RbYRuH6 (space group F-43m) was studied in N12, where its computed electronic band gap equals 2.1 eV.